Compound; System; Functional; Remark; Result
amorphous InGaZnO4 (cooled at 3 K/ps); "Zn atom (with a share of the trapped electrons; neighbours O at 1.98, 2.01 and 2.08 Å; nearest metal Ga at 2.50 Å; 1.42 Å from the defect) at an O vacancy holding one H (charge -1; as H on metal; the missing O was bonded to 2 Ga and 1 Zn; nearest metals Zn at 1.4 Å, Ga at 1.4 Å, Ga at 2.0 Å, Zn at 3.4 Å and Zn at 3.7 Å)"; r2SCAN; "such values missed their lab check; a learned potential made the glass; it may ionize in a larger cell; metals trap two of the electrons, and in HSE06 such forms are almost never as stable as charge +1"; "quadrupole coupling C_Q of ⁶⁷Zn -13.3 MHz; field-gradient asymmetry η 0.22"
amorphous ternary oxide containing indium and zinc in a mole ratio of 1 to 3; Zn atom (bonded to 5 O at 2.00 to 2.17 Å), defect-free, quenched sample 1; r2SCAN; "such values missed their lab check; a learned potential made the glass"; "quadrupole coupling C_Q of ⁶⁷Zn 16.8 MHz; field-gradient asymmetry η 0.70"
amorphous mixed oxide of indium, gallium and zinc in the atomic proportions 1:3:6; Zn atom (bonded to 4 O at 1.92 to 2.09 Å), defect-free, quenched sample 3; HSE06 on r2SCAN geometries; "such values missed their lab check; a learned potential made the glass"; quadrupole coupling C_Q of ⁶⁷Zn -25.2 MHz
amorphous ternary oxide containing gallium and zinc in a mole ratio of 1 to 1; "Zn atom (bonded to 4 O; 2.62 Å from the defect) at an O vacancy (charge +2; the missing O was bonded to 1 Ga and 3 Zn; nearest metals Ga at 2.5 Å, Zn at 2.6 Å, Zn at 2.7 Å, Zn at 2.8 Å and Ga at 3.6 Å)"; r2SCAN; "such values missed their lab check; a learned potential made the glass; includes a lasting rearrangement of the glass"; "quadrupole coupling C_Q of ⁶⁷Zn -19.6 MHz; field-gradient asymmetry η 0.29"
amorphous mixed oxide of indium, gallium and zinc in the atomic proportions 1:1:2; "Zn atom (bonded to 4 O; 2.48 Å from the defect) at interstitial H (charge -1; as a hydroxyl; nearest metals Zn at 2.4 Å, Zn at 2.4 Å, Zn at 2.5 Å, Ga at 2.8 Å and In at 3.0 Å)"; LAK on r2SCAN geometries; "such values missed their lab check; a learned potential made the glass; it may ionize in a larger cell; metals trap two of the electrons, and in HSE06 such forms are almost never as stable as charge +1"; quadrupole coupling C_Q of ⁶⁷Zn 9.1 MHz
amorphous mixed oxide of indium, gallium and zinc in the atomic proportions 4:2:3; "Zn atom (bonded to 4 O; 3.21 Å from the defect) at an O vacancy holding two H (charge 0; as two H on metals; the missing O was bonded to 4 In; nearest metals In at 2.1 Å, In at 2.2 Å, In at 2.6 Å, In at 2.6 Å and In at 3.3 Å)"; r2SCAN; "such values missed their lab check; a learned potential made the glass"; "quadrupole coupling C_Q of ⁶⁷Zn -22.9 MHz; field-gradient asymmetry η 0.73"
amorphous In-Ga-Zn oxide (In:Ga:Zn = 1:1:4); "Zn atom (bonded to 4 O; 3.91 Å from the defect) at an O vacancy (charge 0; the missing O was bonded to 1 In and 3 Zn; nearest metals Zn at 1.5 Å, Zn at 1.7 Å, Zn at 1.8 Å, In at 2.3 Å and Zn at 3.3 Å)"; r2SCAN; "such values missed their lab check; a learned potential made the glass"; "quadrupole coupling C_Q of ⁶⁷Zn 12.7 MHz; field-gradient asymmetry η 0.56"
amorphous mixed oxide of indium, gallium and zinc in the atomic proportions 5:1:6; "Zn atom (bonded to 4 O; 3.49 Å from the defect) at interstitial H (charge +1; as a hydroxyl; nearest metals In at 2.6 Å, In at 2.6 Å, In at 2.7 Å, In at 2.8 Å and Zn at 3.5 Å)"; HSE06 on r2SCAN geometries; "such values missed their lab check; a learned potential made the glass; includes a lasting rearrangement of the glass"; quadrupole coupling C_Q of ⁶⁷Zn 21.2 MHz
amorphous ternary oxide containing gallium and zinc in a mole ratio of 1 to 2; Zn atom (bonded to 4 O at 1.93 to 2.17 Å), defect-free, quenched sample 1; LAK on r2SCAN geometries; "such values missed their lab check; a learned potential made the glass"; quadrupole coupling C_Q of ⁶⁷Zn 36.3 MHz
amorphous mixed oxide of indium, gallium and zinc in the atomic proportions 1:3:2; "Zn atom (bonded to 4 O; 3.67 Å from the defect) at an O vacancy holding one H (charge -1; as H on metal; the missing O was bonded to 1 In and 2 Ga; nearest metals Ga at 1.5 Å, Ga at 1.7 Å, In at 2.7 Å, Zn at 3.1 Å and In at 3.5 Å)"; r2SCAN; "such values missed their lab check; a learned potential made the glass; metals trap two of the electrons, and in HSE06 such forms are almost never as stable as charge +1"; "quadrupole coupling C_Q of ⁶⁷Zn -29.8 MHz; field-gradient asymmetry η 0.56"